First-principles data

When a (112̄0) slab of CaHgO₂ (space group R3̄m, #166) (d_slab = 3.6 Å) is calculated with HSE12, the electron affinity is 1.92 eV.
We ran HISS on a sheet of BiAsSe₃ (space group R3m, #160) (N = 3 layers) (remark: doubtful) and found that its electron affinity is 4.97 eV.
When the (010) surface of PtGeTe (space group Pca21) (12.6 Å film) is calculated with r2SCAN-L, the electron affinity is 4.98 eV.
When a (010) slab of ScPb₂BiO₆ (space group P2₁/c, #14) (d_slab = 8.8 Å) is calculated with LDA, the electron affinity is 5.12 eV.
We ran optB88-vdW on a (001) slab of Tl₂ReCl₂Br₄ (space group C2/m, #12) (d_slab = 11.8 Å) (remark: not the ground state) and found that its electron affinity is 4.99 eV.
When the (11-20) surface of B5PAs3Sb (space group R3m) (3.4 Å film) is calculated with PBEsol, the electron affinity is 4.25 eV.
When a (100) slab of Ga₂BAs₂Sb (space group Imm2, #44) (d_slab = 9.7 Å) is calculated with PBEsol, the electron affinity is 4.31 eV.
When a (100) slab of Cs₂MgBr₄ (space group I4/mmm, #139) (d_slab = 13.4 Å) is calculated with PBEsol, the electron affinity is 2.17 eV.